Simulation summary

1. fluorinated (111)-oriented slab of bixbyite In2O3 with 3.4 × 10¹⁴ fluorine atoms per cm², reaction In(N2H4)* + 3 F* → In vacancy + InF3(N2H4)(g) at a top In atom (originally bonded to 3 O and 3 F), 1.78 nm² surface cell: rev-vdW-DF2//r²SCAN+rVV10 (remark: not checked against measurements; a state may be metastable) desorption energy of the etch product 4.92 eV
2. non-crystalline ZrO2, reaction Zr-O + H2S → Zr-SH + H-O of one molecule with one Zr-O bond, scission of a representative 2.13 Å bond, with 7 O around the attacked zirconium and 3 Zr around the leaving oxygen, whose other bonds lie 123° and 127° from it: PBE0-D3(BJ) on r²SCAN+rVV10 geometries (remark: a learned potential made the glass; the molecule splits at another bond first; the attacked bond doesn't fully break) calculated gap of the cell at Γ (in the product) 5.32 eV
3. F-terminated α-cristobalite SiO2(101) (4.9 F/nm²), surface F atom (bonded to Si, and to Hf of the adsorbate; level with the adsorbate-free surface's top heavy atom) beside intact adsorbed Hf(NEtMe)4, 0.61 nm⁻² coverage: r²SCAN ΔSCF on r²SCAN+rVV10 geometries (remark: its lab check passed, but had no case like this) core-level F 1s binding energy (from the vacuum level of the adsorbate-free surface, calibrated to one measured line) 691.75 eV
4. complex of one oxygen vacancy and 2 hydrogen atoms near the interface of amorphous SiO2 with the β-Ga2O3(-201) substrate, 1.0 Å inside β-phase Ga2O3 from interface #1: DFT-HSE06 (remark: one site in one model; the passivant doesn't stay bonded at the defect; its depth differs with its charge; not checked against measurements) passivation reaction energy (negative if exothermic) exchanging atoms with H2 molecules (Fermi level at mid-gap of β-Ga2O3) -2.56 eV
5. one strontium atom on an unsupported 1T-phase PtS2 monolayer with one sulfur vacancy on the upper side: r²SCAN+rVV10 (remark: this method missed its lab check) binding energy (at its deepest site, against the free atom, positive if bound) 4.64 eV, energy relative to the free atom (at the transition state for passing through) -1.55 eV, energy relative to bulk Sr (at its deepest site) -2.66 eV, energy relative to bulk Sr (at the transition state for passing through) 0.43 eV, energy relative to an adatom on the pristine sheet (at its deepest site) -1.60 eV, energy relative to an adatom on the pristine sheet (at the transition state for passing through) 1.49 eV
6. amorphous In-Ga mixed oxide with a molar In-to-Ga ratio of 2:1, O atom (neighbours In at 2.05 Å (which has 7 O), In at 2.09 Å (5 O), Ga at 2.11 Å (5 O), In at 2.14 Å (5 O); 2.52 Å from the defect) at interstitial H (charge -1; as H on metal; nearest metals Ga at 1.6 Å, In at 2.1 Å, In at 2.6 Å, In at 3.2 Å and In at 3.5 Å): HSE06 ΔSCF on r²SCAN geometries (remark: not checked against measurements; a learned potential made the glass; usually not the lowest form at this charge; without the cell's charged background, about 0.2 eV higher per unit of positive charge) core-level O 1s binding-energy shift (relative to its element's mean in the defect-free film) -0.10 eV
7. gas-phase ligand exchange MoO2(acac)2 + AlCl3 → MoO2(acac)Cl + Al(acac)Cl2, acac: acetylacetonate: ωB97M-V//ωB97X-D3(BJ) (remark: not checked against measurements) reaction enthalpy at 298 K -120.0 kJ/mol, Gibbs energy of reaction at 100 °C and 1 bar -125.9 kJ/mol, Gibbs energy of reaction at 200 °C and 1 bar -127.3 kJ/mol, Gibbs energy of reaction at 300 °C and 1 bar -128.7 kJ/mol, Gibbs energy of reaction at 400 °C and 1 bar -130.1 kJ/mol
8. hydroxylated m-HfO2(-111) with 2.3 terminal and 2.3 bridging OH groups per nm², band of the antisymmetric Hf-O stretch of O bonded to four Hf (one mode per cell) at the reacting site before the step O-H* + O-Hf(OH)3* → (O)2Hf(OH)2* + H2O (earlier: HfCl4 binds at O-H and loses Cl as HCl, then H2O replaces the grafted group's Cl with OH, releasing HCl (three times)), cell area 1.3 nm²: rev-vdW-DF2 mean length of the stretching bonds 2.216 Å
9. β-Si3N4 (P6_3/m), P(Si)-Ti(Si) pair, charge 0, spin 1/2, about C1 symmetry, nucleus: Si with 4 N at 1.67 to 1.76 Å, 2.95 Å from the atom with the most spin: DD-PBE0 on HSE06 geometries (remark: the isotropic part lacks core polarization) isotropic ²⁹Si hyperfine coupling a -22.8 MHz, axial ²⁹Si hyperfine coupling b (A∥ = a + 2b) -0.88 MHz
10. amorphous In-Ga mixed oxide with a molar In-to-Ga ratio of 1:2, In atom (bonded to 6 O at 2.02 to 2.50 Å), undefected host, quenched structure no. 7: LAK on r²SCAN geometries (remark: such values missed their lab check, which had only other elements; a learned potential made the glass) quadrupole coupling C_Q of ¹¹⁵In 284 MHz
11. zinc-blende GaAs (F-43m), interstitial N, charge 0, C2v symmetry, local vibrational mode: the 2nd highest of 3: HSE06 at r²SCAN's lattice harmonic wavenumber (64-site cell, one k-point) 693 cm-1
12. polar orthorhombic (Pca21) ZrO2 with Si on 3.12% of the cation sites and Ti on 3.12% of the cation sites, stress-free, one quasi-random Zr30SiTiO64 cell, uniform polarization reversal with oxygen crossing the cation planes, through Pbcm: r²SCAN+rVV10 (remark: the polar phase is strongly distorted) volume per cation site (at the transition state) 32.98 Å³, calculated band gap (at the transition state) 3.5 eV
13. amorphous In-Ga-Zn oxide (In:Ga:Zn = 2:3:1), O atom (neighbours Ga at 1.95 Å (which has 5 O), In at 2.18 Å (6 O), In at 2.18 Å (6 O), In at 2.32 Å (5 O)), defect-free, quenched sample 4, 1 eV broadening, energy scale calibrated to ZnO's measured peak: r²SCAN with half a core hole (remark: not checked against measurements; a learned potential made the glass) peak cross-section of the O K-edge absorption (1st of 4 peaks) 0.80 Mb, peak cross-section of the O K-edge absorption (2nd of 4 peaks) 1.07 Mb, peak cross-section of the O K-edge absorption (3rd of 4 peaks) 1.21 Mb, peak cross-section of the O K-edge absorption (4th of 4 peaks) 0.43 Mb
14. wurtzite AlN (P6_3mc), Mg(Al)-H(i) pair, q = +1, S = 1/2, approximate Cs symmetry: DFT-HSE06 net spin on all the Al atoms -0.01 electrons, net spin on all the H atoms 0.00 electrons, net spin on all the Mg atoms 0.02 electrons, net spin on all the N atoms 0.98 electrons
15. InAl3As4 (P-43m), Fe(In), ordered alloy: DFT-r2SCAN distance from the Fe atom to its nearest neighbour, As (charge 0) 2.45 Å, displacement of the Fe atom from the lattice site (charge 0) 0.01 Å, distance from the Fe atom to its nearest neighbour, As (charge -1) 2.45 Å, displacement of the Fe atom from the lattice site (charge -1) 0.00 Å
16. reaction Rh(acac)(cod)* → Rh(CH3C(O)CHC(CH2)O)(cod)* + H* on Rh(211) precovered with 1.1 acac per nm², 1.78 nm² cell, acac: acetylacetonate, cod: 1,5-cyclooctadiene: rev-vdW-DF2 (remark: this method missed its lab check on clean surfaces' barriers) activation barrier from the adsorbed reactant 0.36 eV, energy of the transition state relative to the gas-phase reactant -3.12 eV